Simulation summary

Formula	Space group	System	Theory	Remark	Result
NbRhIr2	P4/mmm, no. 123	-	r²SCAN	-	density ρ 16.39 g/cm^3; mean nearest-neighbour distance 2.747 Å; a-axis lattice constant 3.896 Å; unit-cell parameter c 3.874 Å; mean bond length between the Ir site and its 12 nearest neighbours 2.749 Å
BeCdSi2As4	I-4, no. 82	-1.5% axial strain in the [001] direction	HSE	-	a-axis lattice constant 5.618 Å; unit-cell parameter c 10.76 Å; density ρ 4.667 g/cm^3; mean nearest-neighbour distance 2.353 Å; min. Si–1NN distance 2.350 Å; first-shell Si bond distance (max.) 2.382 Å
ordered Hg0.6Zn0.4S	R3m, no. 160	-	GGA-PBEsol	-	average volume per atom 22.8 Å³ per atom
Pb2Fe2OS2F2	I4/mmm, no. 139	-1% (001) biaxial strain	DFT-LDA	-	average DOS within approximately ±0.2 eV of the Fermi level 0.582 states/eV per atom; spin polarization ratio near the Fermi energy -44.82 %; highest spin magnetic moment among all atomic sites 3.041 Bohr magnetons
Li2TlAsO4	I-42m, no. 121	-	HSE	-	computed smallest valence-to-conduction band gap at the same k-point 4.103 eV
Cs2POF5	I4mm, no. 107	-	GGA-PBEsol	-	bulk modulus B0 19 GPa
K2TlTaSe4	I-42m, no. 121	(001) biaxial strain, ε∥ = -3.6%, ε⊥ = 0	ωB97X	-	computed energy band gap 7.31 eV
TiRu3	P63/mmc, no. 194	-	r²SCAN	doubtful: two programs disagree under PBEsol	density ρ 10.42 g/cm^3